Simulation summary

At the PBEsol+U+SOC level, Pu2O2Se (space group P-3m1, #164) shows a computed bandgap of 0.67 eV.

At the HSE06 level, Ru3Ga2B2 (space group Cmmm, #65) (uniaxial strain ε = +1.2% along [001]) shows a DOS within ~0.2 eV of EF of 0.262 states/eV per atom, a ΔE vs. the undeformed cell of 1.640 meV atom⁻¹ and a uniaxial normal stress (compression negative) of 4.121 GPa.

At the PET-OMat-S (machine-learned potential) level, Ti3TaAl2N2 (space group P-3m1) (P-3m1 order with 17% unlike pairs) shows a cell volume per atom of 13.5 Å^3/atom.

At the PBEsol level, MgAg2SiTe3S (space group P1, #1) shows a K0 of 46 GPa.